Calculated properties

Task: estimate the PBEsol result for TaWRu4In2 in #164 (periodic 3/3 multilayer).
Answer: heat of formation -0.09 eV/atom

Q: What does TPSS give for TiPd2Al in #194 (remark: doubtful: it includes the strain energy of another functional's geometry)?
A: The heat of formation is -0.64 eV/atom.

Q: What does HSE06 give for Ca2Ni3CuSiGe in #156 (periodic 2/2 multilayer)?
A: The heat of formation is -0.45 eV/atom.

Task: estimate the PET-OMat-S (machine-learned potential) result for RbBaP in F-43m.
Answer: heat of formation -0.60 eV/atom

Q: What does PET-OMat-S (machine-learned potential) give for MgZnPN3 in Cm (2 + 2 superlattice)?
A: The heat of formation is -0.71 eV/atom.

Q: What does r2SCAN give for VFe2Ni2 in C2/m (remark: not the ground state; doubtful: it includes the strain energy of another functional's geometry)?
A: The heat of formation is -0.05 eV/atom.

Task: estimate the HSE06 result for TiIrRh in #10 (periodic 1/1 multilayer).
Answer: heat of formation -0.87 eV/atom

Q: What does HSE06 give for MoFeIr2 in #123?
A: The heat of formation is 0.16 eV/atom.

Q: What does AM05 give for CsKTlGaPb2 in #6 (periodic 2/2 multilayer) (remark: doubtful: it includes the strain energy of another functional's geometry)?
A: The heat of formation is -0.18 eV/atom.

Task: estimate the RPA@r²SCAN result for L1₁-ordered PtCu.
Answer: heat of formation -0.19 eV/atom

Task: estimate the rMS-RPBEl result for A15 Mo3Ir.
Answer: heat of formation -0.10 eV/atom

Q: What does r2SCAN give for Ni4SnBiSb2 in Pmm2 (1 + 1 superlattice)?
A: The heat of formation is -0.03 eV/atom.

Task: estimate the PBEsol result for Ti2Zn3Rh3 in #166 (periodic 2/2 multilayer).
Answer: heat of formation -0.48 eV/atom

Task: estimate the MACE-MPA-0 (machine-learned potential) result for A-type lutetium oxide in #164.
Answer: heat of formation -3.77 eV/atom
In experiments on Lu2O3 (cubic, Ia-3), the formation enthalpy is -1878.2 kJ/mol (298 K).

Q: What does HSE06 give for Be8CoIrAl2 in #115 (periodic 2/2 multilayer)?
A: The heat of formation is -0.47 eV/atom.

Task: estimate the HSE06 result for Pt2B in #123.
Answer: heat of formation -0.19 eV/atom

Q: What does HSE06 give for Y2InGaC2O2 in P3m1 (1 + 1 superlattice)?
A: The heat of formation is -1.35 eV/atom.

Task: estimate the r2SCAN result for Fe4Co2SiGe in #31 (periodic 2/2 multilayer).
Answer: heat of formation -0.22 eV/atom

Task: estimate the PBEsol result for CuRuAl2 in P4/mmm (4 + 4 superlattice).
Answer: heat of formation -0.43 eV/atom

Task: estimate the HSE06 result for LaRuAl3 in #221 (remark: doubtful: it includes the strain energy of another functional's geometry).
Answer: heat of formation -0.67 eV/atom

Q: What does r2SCAN give for CaPb2Se3 in #71?
A: The heat of formation is -1.22 eV/atom.

Task: estimate the LAK result for SrCaMg4In2O2 in #123 (periodic 1/1 multilayer) (remark: doubtful: it includes the strain energy of another functional's geometry).
Answer: heat of formation -1.09 eV/atom

Task: estimate the RPA@r²SCAN result for TiPdNiAl in #216.
Answer: heat of formation -0.65 eV/atom

Q: What does LDA give for Ta4CoNi in #67 (periodic 1/1 multilayer) (remark: doubtful: it includes the strain energy of another functional's geometry)?
A: The heat of formation is -0.26 eV/atom.

Task: estimate the HSE06 result for NiPtAl4 in P4/mmm (1 + 1 superlattice).
Answer: heat of formation -0.74 eV/atom

Q: What does PBEsol give for TiNbPd4Al2 in #164 (periodic 2/2 multilayer)?
A: The heat of formation is -0.60 eV/atom.

Q: What does r²SCAN+SOC give for HfNbSi in #46 (remark: doubtful: it includes the strain energy of another functional's geometry)?
A: The heat of formation is -0.72 eV/atom.

Q: What does SCAN give for ordered Cr3Sn0.5Ge0.5 in #187 (periodic 1/1 multilayer) (remark: doubtful: it includes the strain energy of another functional's geometry)?
A: The heat of formation is 0.17 eV/atom.

Task: estimate the r2SCAN result for YBiIn2O6 in P-3m1 (1 + 1 superlattice).
Answer: heat of formation -2.19 eV/atom

Task: estimate the r2SCAN result for MoPt2-type WPt2.
Answer: heat of formation -0.34 eV/atom

Task: estimate the HSE06+D3(BJ) result for ZrTiSSe3 in #8.
Answer: heat of formation -1.46 eV/atom

Q: What does r2SCAN give for Ni2TeSe6 in #162 (remark: doubtful: it includes the strain energy of another functional's geometry)?
A: The heat of formation is -0.11 eV/atom.